DFT results

the reaction PF2O* → PF2* + O* on Mo(110)
functional: rev-vdW-DF2
remark: not checked against measurements
ΔE_rxn (species adsorbed separately): -0.83 eV

the reaction H2O* + I* → HI* + OH* on Ru(0001)
functional: optB88-vdW//rev-vdW-DF2
remark: not checked against measurements
ΔE_rxn (species adsorbed separately): 1.83 eV